DFT results

Calculations on trigonal Na2LiGa3S3Se3 (P31c) with WC (remark: doubtful: it includes the strain energy of another functional's geometry) yield an energy relative to the P31m order with 67% unlike pairs of -1.328 meV/atom.
Calculations on Ga3Al3As2PSb3 (P31m) (P31m order with 33% unlike pairs) with DFT-PBE yield an energy relative to the P31m order with 67% unlike pairs of 2.138 meV/atom.
With HSEsol, we obtain for trigonal In3AlGa2P3As3 (P31c) (remark: doubtful: it includes the strain energy of another functional's geometry) an energy relative to the P31m order with 67% unlike pairs of 0.060 meV/atom.